Computed values

When a Hf atom (bonded to 6 O at 1.98 to 2.21 Å; 2.1 Å from the defect's centre; 5.4 Å into the amorphous HfO2 from the electrode's outer plane) at an O vacancy (4.2 Å into the amorphous HfO2 from the electrode's outer plane) in a stack of amorphous HfO2 layer between (001)-oriented TiN electrodes with an additional 5.2 oxygen atoms per square nanometre is calculated with r2SCAN ΔSCF (remark: atoms' shifts narrowly missed their lab check; one small model of the interface; the stack has a lower, rebuilt form; includes a wider rearrangement of the stack; the oxide's binding energies are probably too high), the ΔBE (Hf 4f, Fermi-referenced solid minus vacuum-referenced HfF4 gas) is -8.93 eV.

We ran ωB97X-D3(BJ) on gaseous NiH(tmeda)Cl (tmeda: tetramethylethylenediamine) (remark: a ground state's spin is unsure) and found that its dipole moment μ is 7.26 D.

We ran ωB97M-V//ωB97X-D3(BJ) on gaseous MgEtCl (name: chloro(ethyl)magnesium) (remark: not checked against measurements) and found that its vertical IP is 9.28 eV, its adiabatic ionization energy (AIE) is 8.55 eV, its adiabatic electron affinity (EA_a) is 0.43 eV and its VDE of the anion is 0.99 eV.

When the band of the antisymmetric Si-H stretch of SiH2 bonded to Ge and Si (one mode per cell) at the reacting site after the step Si2H6(g) → Si2H5* + H* (at the two atoms of one dimer (bare Si and bare Ge)) on Si(001)-2×1 with all other surface sites capped by H (cell area 2.4 nm²) is calculated with r2SCAN+rVV10 (remark: not checked against measurements; this method's intensities are noisy on Si and Ge, and weak ones by twofold or more; the product may have lower forms), the IR intensity per cell with the field normal to the surface is 11 km/mol.

We ran RPBE on rescaled r2SCAN geometries on the Ti-F pair (Ti on Al's site and interstitial F) in CuAl2 (space group I4/mcm) (θ phase structure, 96-site supercell) (remark: not checked against measurements; the interaction reaches far, so further shells and periodic images may matter; only an order of magnitude, with no vibrational entropy) and found that its common logarithm of the equilibrium pair formation constant at 100 °C (pairs over the product of unbound solutes, each normalised per host atom, at infinite dilution) is 2.9 and its common logarithm of the equilibrium pair formation constant at 400 °C (pairs over the product of unbound solutes, each normalised per host atom, at infinite dilution) is 1.9.

We ran PBEsol on rescaled r2SCAN geometries on a free-standing 0.73 nm diameter [0001] nanowire of Os (space group P63/mmc) (13 atoms per repeat, 300 K, current along the wire) (remark: not checked against measurements; functionals differ widely on its moments) and found that its ballistic conductance Gb is 9.41 G₀, its Sharvin conductance per unit cross section GSh/A is 1.74 ×10¹⁵ S/m², its ballistic conductance per area normalized to the bulk value is 1.20 and its relative conductivity σ/σ_bulk (constant-τ approximation, same τ for both) is 0.425.

We ran ωB97M-V//ωB97X-D3(BJ) on the gas-phase dissociative electron attachment e⁻ + Y(MeCp)3 → Y(MeCp)2 + MeCp⁻ (remark: not checked against measurements) and found that its 0 K thermochemical limit for the reaction is 2.50 eV.

We ran r2SCAN+rVV10//rev-vdW-DF2 on the surface reaction CHOH(ads) → HCO(ads) + H(ads) on C49-TiSi2(021) with Si termination (lattice parameters a < c < b) (remark: the same calculation in rev-vdW-DF2 missed its lab check) and found that its transition-state energy relative to the adsorbed reactant is 0.47 eV.

We ran DFT-r2SCAN on cubic SiC (3C, F-43m) with 3.7% of the carbon atoms replaced by arsenic (1.8×10²¹ cm⁻³) (neutral dopants on a regular lattice, r2SCAN cell of the dopant-free crystal, SOC off) (remark: not checked against measurements) and found that its doping-induced shift of the lowest VBM-derived level is -0.502 eV, its VBM spectral weight (lowest split component) is 16 %, its shift caused by doping in the second lowest of the levels split from the top of the valence band is 0.119 eV and its Bloch spectral weight of the second level of the split VBM in order of increasing energy is 82 %.

When orthorhombic Pd3Be (space group #63) (r2SCAN-optimized geometry with lattice parameters a < c < b) is calculated with r2SCAN + spin-orbit coupling, the Sharvin conductance per unit area through the (001) plane is 0.530 ×10¹⁵ S/m², the Sharvin conductance per unit area through the (100) plane is 0.737 ×10¹⁵ S/m², the Sharvin conductance per unit area through the (010) plane is 0.562 ×10¹⁵ S/m², the Sharvin conductance per unit area through the (110) plane is 0.713 ×10¹⁵ S/m², the Sharvin conductance per unit area through the (101) plane is 0.701 ×10¹⁵ S/m² and the Sharvin conductance per unit area through the (011) plane is 0.525 ×10¹⁵ S/m².

We ran RPBE on Ru (space group P63/mmc) (under a constant hydrostatic pressure of 8 GPa, in tension along [0001], other stresses relaxed, stress and strain counted from the hydrostatic state) (remark: not checked against measurements; in r2SCAN an instability sets in before the peak) and found that its ideal strength in tension (first peak of the true stress vs. strain curve) is 52.8 GPa and its engineering strain corresponding to the ideal tensile strength is 17.5 %.

When polar o-HfO2 co-doped on the cation sublattice with In (12.5%) and Ta (12.5%) (0 GPa, one Hf24In4Ta4O64 quasirandom supercell, lowest of the unconstrained ferroelectric switching paths found, 32 formula units) is calculated with DFT-PBEsol (remark: not checked against measurements; the saddle is unconfirmed), the ΔEsw (switching barrier) is 47.5 meV per formula unit.

When the reaction O-GaCl2* + H2O → O-GaCl(OH)* + HCl (co-reactant's ligand exchange; following O-H* + GaCl3 → O-GaCl2* + HCl; the grafted Ga is bonded to one O and one OH of the surface) on amorphous InGaZnO4 with 6.9 OH per nm² (1.16 nm² cell) is calculated with rev-vdW-DF2//r2SCAN+rVV10 (remark: r2SCAN+rVV10 missed its lab check on barriers; one patch of a glass that a learned potential made; the barrier may be largely the molecule's release from another site), the forward barrier from the adsorbed state is 1.08 eV, the saddle-point energy relative to the reactant asymptote is 0.27 eV, the reverse barrier from the adsorbed products is 0.03 eV and the overall barrier for reaction and desorption, taken as the largest uphill energy difference from any earlier to any later state is 1.50 eV.

We ran RPBE//rev-vdW-DF2 on the reaction MoCp2Cl* → MoCp2* + Cl* on Mo(110) (remark: the barrier may be far too high, as the path may not begin at the reactant's lowest pose) and found that its transition-state energy relative to the adsorbed reactant is 0.15 eV.

When B-site Sb in zinc-blende boron phosphide (space group #216) (charge state +2, free-carrier scattering neglected, defect concentration 1 × 10²⁰ cm⁻³) is calculated with PBEsol (partly with r2SCAN force constants) + T-matrix and Boltzmann transport (remark: the same calculation in r2SCAN missed its lab check on dopants that give free carriers; from a small supercell, whose images affect the defect strongly), the mean phonon relaxation rate due to defect scattering at 1.5 THz is 0.72 ns⁻¹, the mean phonon relaxation rate due to defect scattering at 2 THz is 3.2 ns⁻¹, the mean phonon relaxation rate due to defect scattering at 3 THz is 93 ns⁻¹, the mean phonon relaxation rate due to defect scattering at 4 THz is 360 ns⁻¹, the mean phonon relaxation rate due to defect scattering at 6 THz is 64 ns⁻¹ and the mean phonon relaxation rate due to defect scattering at 8 THz is 110 ns⁻¹.

We ran LAK on r2SCAN geometries on an O atom (bonded to 3 In and 1 Ga; to 2 In and 1 Ga without the defect; 3.76 Å from the defect) at interstitial H (charge -1; as H on metal; nearest metals Ga at 1.8 Å, In at 2.0 Å, In at 2.7 Å, In at 3.1 Å and In at 3.4 Å) in a-InGaO (In:Ga = 1:1) (remark: such values missed their lab check; a learned potential made the glass; usually not the lowest form at this charge; includes a lasting rearrangement of the glass; the sign means little, as η is near 1) and found that its ¹⁷O quadrupole coupling C_Q (eQV_zz/h) is -2.77 MHz.